| compound | space group | case | lab value | functional | result |
|---|---|---|---|---|---|
| Ti$_{5}$Mg$_{4}$N$_{9}$ | No. 12 | double counting: following, bands: r2scan, kelvin: 600, wavelength: 5000 | - | r2SCAN+DMFT at 600 K with no U on the anions | PM-phase bandgap E$_{g}$ in the DMFT calculation of optical spectra 0.0 eV; DMFT-calculated reflectivity R at λ = 5000 nm 87 %; solar absorptance α$_{s}$ of a planar surface (DMFT) 72 %; light transmittance τ$_{v}$ (metal film, thickness 10 nm, DMFT) 65 % |
| Re6OsIr | P-6m2 | double counting: fixed, kelvin: 600, wavelength: 633 | - | r2SCAN+DMFT at 600 K with a fixed double counting | PM-phase bandgap E$_{g}$ in the DMFT calculation of optical spectra 0.0 eV; DMFT-calculated reflectivity R at λ = 633 nm 53 %; absorption coefficient at a wavelength of 633 nm from dynamical mean-field theory 59.0 per μm; DMFT optical conductivity integrated up to 0.5 eV, normalized to the band-structure value 96 %; α$_{sol}$ (flat metal surface, DMFT) 37 %; light transmittance τ$_{v}$ (metal film, thickness 10 nm, DMFT) 18 % |
| CuCo$_{9}$Cs$_{5}$As$_{10}$ | No. 82 | double counting: fixed, bands: r2scan, kelvin: 600, wavelength: 5000 | - | r2SCAN+DMFT at 600 K with no U on the anions and a fixed double counting | PM-phase bandgap E$_{g}$ in the DMFT calculation of optical spectra 0.0 eV; DMFT-calculated reflectivity R at λ = 5000 nm 78 %; absorption coefficient at a wavelength of 5000 nm from dynamical mean-field theory 27.7 per μm; DMFT optical conductivity integrated up to 0.5 eV, normalized to the band-structure value 95 %; solar absorptance α$_{s}$ of a planar surface (DMFT) 59 %; light transmittance τ$_{v}$ (metal film, thickness 10 nm, DMFT) 52 % |
| Ni$_{6}$SbO$_{8}$ | No. 225 | double counting: following, bands: r2scan, kelvin: 600, wavelength: 5000 | - | r2SCAN+DMFT at 600 K with no U on the anions | PM-phase bandgap E$_{g}$ in the DMFT calculation of optical spectra 0.0 eV; DMFT-calculated reflectivity R at λ = 5000 nm 89 %; absorption coefficient at a wavelength of 5000 nm from dynamical mean-field theory 18.4 per μm; DMFT optical conductivity integrated up to 0.5 eV, normalized to the band-structure value 12 %; solar absorptance α$_{s}$ of a planar surface (DMFT) 84 %; light transmittance τ$_{v}$ (metal film, thickness 10 nm, DMFT) 77 % |
| VFeO$_{4}$ | No. 2 | double counting: following, bands: pbesol, kelvin: 600, wavelength: 633 | VFeO4 (phase I, P-1): band gap = 2.1 eV | PBEsol+DMFT at 600 K with a U on the anions | PM-phase bandgap E$_{g}$ in the DMFT calculation of optical spectra 1.6 eV; DMFT-calculated reflectivity R at λ = 633 nm 29 %; absorption coefficient at a wavelength of 633 nm from dynamical mean-field theory 15.0 per μm; optical absorption edge of the insulator at α = 5 μm⁻¹ from dynamical mean-field theory 1.7 eV; DMFT solar absorptance of an insulating film 200 nm thick 51 % |
| β-GaCo | - | double counting: fixed, kelvin: 600, wavelength: 555 | - | r2SCAN+DMFT at 600 K with a fixed double counting | PM-phase bandgap E$_{g}$ in the DMFT calculation of optical spectra 0.0 eV; DMFT-calculated reflectivity R at λ = 555 nm 40 %; absorption coefficient at a wavelength of 555 nm from dynamical mean-field theory 48.2 per μm; DMFT optical conductivity integrated up to 0.5 eV, normalized to the band-structure value 84 %; α$_{sol}$ (flat metal surface, DMFT) 49 %; light transmittance τ$_{v}$ (metal film, thickness 10 nm, DMFT) 39 % |
| Ga$_{2}$Fe$_{6}$CuGe$_{2}$Te$_{6}$ | No. 164 | double counting: fixed, bands: r2scan, kelvin: 600, wavelength: 5000 | - | r2SCAN+DMFT at 600 K with no U on the anions and a fixed double counting | PM-phase bandgap E$_{g}$ in the DMFT calculation of optical spectra 0.0 eV; DMFT-calculated reflectivity R at λ = 5000 nm 70 %; absorption coefficient at a wavelength of 5000 nm from dynamical mean-field theory 14.7 per μm; DMFT optical conductivity integrated up to 0.5 eV, normalized to the band-structure value 67 %; solar absorptance α$_{s}$ of a planar surface (DMFT) 58 %; light transmittance τ$_{v}$ (metal film, thickness 10 nm, DMFT) 38 % |
| Mn$_{2}$NTe | No. 129 | double counting: fixed, bands: r2scan, kelvin: 600, wavelength: 5000 | - | r2SCAN+DMFT at 600 K with no U on the anions and a fixed double counting | PM-phase bandgap E$_{g}$ in the DMFT calculation of optical spectra 0.0 eV; DMFT-calculated reflectivity R at λ = 5000 nm 71 %; absorption coefficient at a wavelength of 5000 nm from dynamical mean-field theory 15.7 per μm; DMFT optical conductivity integrated up to 0.5 eV, normalized to the band-structure value 67 %; solar absorptance α$_{s}$ of a planar surface (DMFT) 55 %; light transmittance τ$_{v}$ (metal film, thickness 10 nm, DMFT) 41 % |
| LaTiN2 | Pmmn | double counting: following, bands: r2scan, kelvin: 600, wavelength: 5000 | - | r2SCAN+DMFT at 600 K with no U on the anions | PM-phase bandgap E$_{g}$ in the DMFT calculation of optical spectra 0.0 eV; DMFT-calculated reflectivity R at λ = 5000 nm 92 %; absorption coefficient at a wavelength of 5000 nm from dynamical mean-field theory 37.0 per μm; DMFT optical conductivity integrated up to 0.5 eV, normalized to the band-structure value 101 %; solar absorptance α$_{s}$ of a planar surface (DMFT) 57 %; light transmittance τ$_{v}$ (metal film, thickness 10 nm, DMFT) 59 % |
| Ni$_{6}$LiO$_{7}$ | No. 148 | double counting: following, bands: r2scan, kelvin: 600, wavelength: 5000 | - | r2SCAN+DMFT at 600 K with no U on the anions | PM-phase bandgap E$_{g}$ in the DMFT calculation of optical spectra 0.0 eV; DMFT-calculated reflectivity R at λ = 5000 nm 76 %; absorption coefficient at a wavelength of 5000 nm from dynamical mean-field theory 16.2 per μm; DMFT optical conductivity integrated up to 0.5 eV, normalized to the band-structure value 14 %; solar absorptance α$_{s}$ of a planar surface (DMFT) 77 %; light transmittance τ$_{v}$ (metal film, thickness 10 nm, DMFT) 82 % |
| Fe$_{2}$Mn$_{3}$N$_{3}$ | No. 139 | j: 1.2, double counting: fixed, bands: r2scan, kelvin: 600, wavelength: 5000 | - | r2SCAN+DMFT at 600 K with J = 1.2 eV, no U on the anions and a fixed double counting | PM-phase bandgap E$_{g}$ in the DMFT calculation of optical spectra 0.0 eV; DMFT-calculated reflectivity R at λ = 5000 nm 79 %; absorption coefficient at a wavelength of 5000 nm from dynamical mean-field theory 20.9 per μm; DMFT optical conductivity integrated up to 0.5 eV, normalized to the band-structure value 48 %; α$_{sol}$ (flat metal surface, DMFT) 49 %; light transmittance τ$_{v}$ (metal film, thickness 10 nm, DMFT) 36 % |
| spinel Ti$_{2}$LiO$_{4}$ | - | double counting: following, bands: r2scan, kelvin: 600, wavelength: 5000 | - | r2SCAN+DMFT at 600 K with no U on the anions | PM-phase bandgap E$_{g}$ in the DMFT calculation of optical spectra 0.0 eV; DMFT-calculated reflectivity R at λ = 5000 nm 89 %; absorption coefficient at a wavelength of 5000 nm from dynamical mean-field theory 20.2 per μm; DMFT optical conductivity integrated up to 0.5 eV, normalized to the band-structure value 79 %; solar absorptance α$_{s}$ of a planar surface (DMFT) 79 %; light transmittance τ$_{v}$ (metal film, thickness 10 nm, DMFT) 95 % |
| NbTiO$_{4}$ | No. 119 | double counting: following, bands: r2scan, kelvin: 600, wavelength: 633 | - | r2SCAN+DMFT at 600 K with no U on the anions | PM-phase bandgap E$_{g}$ in the DMFT calculation of optical spectra 0.0 eV; DMFT-calculated reflectivity R at λ = 633 nm 13 %; absorption coefficient at a wavelength of 633 nm from dynamical mean-field theory 9.4 per μm; DMFT optical conductivity integrated up to 0.5 eV, normalized to the band-structure value 76 %; α$_{sol}$ (flat metal surface, DMFT) 74 %; T$_{vis}$ of a 10 nm film from DMFT 91 % |
| FeYB$_{2}$ | No. 62 | double counting: fixed, bands: r2scan, kelvin: 600, wavelength: 5000 | - | r2SCAN+DMFT at 600 K with a fixed double counting | PM-phase bandgap E$_{g}$ in the DMFT calculation of optical spectra 0.0 eV; DMFT-calculated reflectivity R at λ = 5000 nm 76 %; absorption coefficient at a wavelength of 5000 nm from dynamical mean-field theory 18.0 per μm; DMFT optical conductivity integrated up to 0.5 eV, normalized to the band-structure value 93 %; solar absorptance α$_{s}$ of a planar surface (DMFT) 49 %; light transmittance τ$_{v}$ (metal film, thickness 10 nm, DMFT) 28 % |
| FeMnSi$_{2}$ | No. 4 | double counting: fixed, bands: r2scan, kelvin: 600, wavelength: 5000 | - | r2SCAN+DMFT at 600 K with a fixed double counting | PM-phase bandgap E$_{g}$ in the DMFT calculation of optical spectra 0.0 eV; DMFT-calculated reflectivity R at λ = 5000 nm 74 %; absorption coefficient at a wavelength of 5000 nm from dynamical mean-field theory 16.3 per μm; DMFT optical conductivity integrated up to 0.5 eV, normalized to the band-structure value 92 %; solar absorptance α$_{s}$ of a planar surface (DMFT) 54 %; light transmittance τ$_{v}$ (metal film, thickness 10 nm, DMFT) 30 % |
| Ti$_{2}$MgN$_{3}$ | No. 71 | double counting: following, bands: r2scan, kelvin: 600, wavelength: 5000 | - | r2SCAN+DMFT at 600 K with no U on the anions | PM-phase bandgap E$_{g}$ in the DMFT calculation of optical spectra 0.0 eV; DMFT-calculated reflectivity R at λ = 5000 nm 95 %; absorption coefficient at a wavelength of 5000 nm from dynamical mean-field theory 42.5 per μm; DMFT optical conductivity integrated up to 0.5 eV, normalized to the band-structure value 90 %; solar absorptance α$_{s}$ of a planar surface (DMFT) 59 %; light transmittance τ$_{v}$ (metal film, thickness 10 nm, DMFT) 72 % |
| NiFeSi$_{2}$ | No. 4 | double counting: fixed, bands: r2scan, kelvin: 600, wavelength: 5000 | - | r2SCAN+DMFT at 600 K with a fixed double counting | PM-phase bandgap E$_{g}$ in the DMFT calculation of optical spectra 0.0 eV; DMFT-calculated reflectivity R at λ = 5000 nm 60 %; absorption coefficient at a wavelength of 5000 nm from dynamical mean-field theory 6.3 per μm; DMFT optical conductivity integrated up to 0.5 eV, normalized to the band-structure value 94 %; solar absorptance α$_{s}$ of a planar surface (DMFT) 52 %; light transmittance τ$_{v}$ (metal film, thickness 10 nm, DMFT) 24 % |
| Mn$_{5}$ZnCu$_{2}$Te$_{8}$ | No. 115 | double counting: fixed, bands: r2scan, kelvin: 600, wavelength: 5000 | - | r2SCAN+DMFT at 600 K with no U on the anions and a fixed double counting | PM-phase bandgap E$_{g}$ in the DMFT calculation of optical spectra 0.0 eV; DMFT-calculated reflectivity R at λ = 5000 nm 73 %; absorption coefficient at a wavelength of 5000 nm from dynamical mean-field theory 15.1 per μm; DMFT optical conductivity integrated up to 0.5 eV, normalized to the band-structure value 63 %; solar absorptance α$_{s}$ of a planar surface (DMFT) 67 %; light transmittance τ$_{v}$ (metal film, thickness 10 nm, DMFT) 52 % |
| Mn2HS | Cmcm | double counting: fixed, bands: r2scan, kelvin: 600, wavelength: 5000 | - | r2SCAN+DMFT at 600 K with no U on the anions and a fixed double counting | PM-phase bandgap E$_{g}$ in the DMFT calculation of optical spectra 0.0 eV; DMFT-calculated reflectivity R at λ = 5000 nm 69 %; absorption coefficient at a wavelength of 5000 nm from dynamical mean-field theory 14.6 per μm; DMFT optical conductivity integrated up to 0.5 eV, normalized to the band-structure value 42 %; solar absorptance α$_{s}$ of a planar surface (DMFT) 57 %; light transmittance τ$_{v}$ (metal film, thickness 10 nm, DMFT) 46 % |
| Mn$_{2}$CuTe$_{3}$ | No. 44 | double counting: following, bands: r2scan, kelvin: 600, wavelength: 5000 | - | r2SCAN+DMFT at 600 K with no U on the anions | PM-phase bandgap E$_{g}$ in the DMFT calculation of optical spectra 0.0 eV; DMFT-calculated reflectivity R at λ = 5000 nm 81 %; absorption coefficient at a wavelength of 5000 nm from dynamical mean-field theory 20.9 per μm; DMFT optical conductivity integrated up to 0.5 eV, normalized to the band-structure value 85 %; α$_{sol}$ (flat metal surface, DMFT) 74 %; light transmittance τ$_{v}$ (metal film, thickness 10 nm, DMFT) 81 % |
| Ti$_{4}$Zn$_{3}$N$_{7}$ | No. 146 | double counting: following, bands: r2scan, kelvin: 600, wavelength: 5000 | - | r2SCAN+DMFT at 600 K with no U on the anions | PM-phase bandgap E$_{g}$ in the DMFT calculation of optical spectra 0.0 eV; DMFT-calculated reflectivity R at λ = 5000 nm 75 %; absorption coefficient at a wavelength of 5000 nm from dynamical mean-field theory 14.4 per μm; DMFT optical conductivity integrated up to 0.5 eV, normalized to the band-structure value 90 %; solar absorptance α$_{s}$ of a planar surface (DMFT) 77 %; light transmittance τ$_{v}$ (metal film, thickness 10 nm, DMFT) 80 % |
| Mn$_{3}$LiTe$_{4}$ | No. 221 | double counting: fixed, bands: r2scan, kelvin: 600, wavelength: 5000 | - | r2SCAN+DMFT at 600 K with no U on the anions and a fixed double counting | PM-phase bandgap E$_{g}$ in the DMFT calculation of optical spectra 0.0 eV; DMFT-calculated reflectivity R at λ = 5000 nm 75 %; absorption coefficient at a wavelength of 5000 nm from dynamical mean-field theory 17.2 per μm; DMFT optical conductivity integrated up to 0.5 eV, normalized to the band-structure value 47 %; solar absorptance α$_{s}$ of a planar surface (DMFT) 53 %; light transmittance τ$_{v}$ (metal film, thickness 10 nm, DMFT) 39 % |
| CoNaAs | No. 129 | double counting: fixed, bands: r2scan, kelvin: 600, wavelength: 5000 | - | r2SCAN+DMFT at 600 K with no U on the anions and a fixed double counting | PM-phase bandgap E$_{g}$ in the DMFT calculation of optical spectra 0.0 eV; DMFT-calculated reflectivity R at λ = 5000 nm 88 %; absorption coefficient at a wavelength of 5000 nm from dynamical mean-field theory 29.8 per μm; DMFT optical conductivity integrated up to 0.5 eV, normalized to the band-structure value 91 %; solar absorptance α$_{s}$ of a planar surface (DMFT) 56 %; light transmittance τ$_{v}$ (metal film, thickness 10 nm, DMFT) 60 % |
| Mn$_{4}$Zn$_{3}$GeN$_{8}$ | No. 160 | double counting: fixed, bands: r2scan, kelvin: 600, wavelength: 5000 | - | r2SCAN+DMFT at 600 K with no U on the anions and a fixed double counting | PM-phase bandgap E$_{g}$ in the DMFT calculation of optical spectra 0.0 eV; DMFT-calculated reflectivity R at λ = 5000 nm 76 %; absorption coefficient at a wavelength of 5000 nm from dynamical mean-field theory 18.7 per μm; DMFT optical conductivity integrated up to 0.5 eV, normalized to the band-structure value 122 %; solar absorptance α$_{s}$ of a planar surface (DMFT) 54 %; light transmittance τ$_{v}$ (metal film, thickness 10 nm, DMFT) 45 % |